First-principles data

With PBEsol, we obtain for neutral V_Nb in TaNbCN (space group #186) (under -0.8% of biaxial strain in the (0001) plane, 32-atom cell) (remark: doubtful: the average over energy may be far from the value at the Fermi level itself, and can even change the other way) an average DOS within approximately ±0.4 eV of the Fermi level of 0.271 states/eV per atom.
Calculations on the (010) surface plane of Al5P2As2Sb (space group #44) (4.0 Å film) with PBEsol yield an electron affinity (EA) of 3.72 eV.
Calculations on C_N (next to 6 Hf) in Hf3ZrN4 (space group #221) (1 in 16) with MACE-MPA-0 (machine-learned potential) yield a ΔE_sub of 1.04 eV.
Calculations on SmPtSi3 (space group I4mm) with PBE yield a formation energy from the elements of -0.77 eV per atom.